Simulation summary

Q: What does HSE06 give for F on O's site next to a vacancy of Si in alpha-quartz SiO2 (space group P3221) (charge 0, spin 1/2, about C1 symmetry, nucleus: F with 1 Si at 1.58 Å, part of the defect, 3.15 Å from the atom with the most spin) (remark: in a test radical the isotropic part was over 25% off the all-electron value)?
A: The isotropic ¹⁹F hyperfine coupling a is -1.45 MHz and the axial ¹⁹F hyperfine coupling b (A∥ = a + 2b) is 1.82 MHz.